DFT results

MnCr2AsO8 (Cmmm)
functional: r2SCAN+U
mean atoms-in-molecules (AIM) basin volume for Mn: 6.7 Å^3
mean atoms-in-molecules (AIM) basin volume for Cr: 7.0 Å^3
mean atoms-in-molecules (AIM) basin volume for As: 5.9 Å^3
mean atoms-in-molecules (AIM) basin volume for O: 10.8 Å^3

Er4Ba3O9 (R32)
functional: r2SCAN
mean atoms-in-molecules (AIM) basin volume for Ba: 25.2 Å^3
mean atoms-in-molecules (AIM) basin volume for Er: 12.9 Å^3
mean atoms-in-molecules (AIM) basin volume for O: 15.3 Å^3

Cu3CaO4 (Pm-3n)
functional: r2SCAN
mean atoms-in-molecules (AIM) basin volume for Ca: 10.3 Å^3
mean atoms-in-molecules (AIM) basin volume for Cu: 10.3 Å^3
mean atoms-in-molecules (AIM) basin volume for O: 11.0 Å^3

BiKGe2Cl8 (P-1)
functional: r2SCAN+rVV10
mean atoms-in-molecules (AIM) basin volume for K: 21.4 Å^3
mean atoms-in-molecules (AIM) basin volume for Bi: 20.6 Å^3
mean atoms-in-molecules (AIM) basin volume for Ge: 19.9 Å^3
mean atoms-in-molecules (AIM) basin volume for Cl: 32.6 Å^3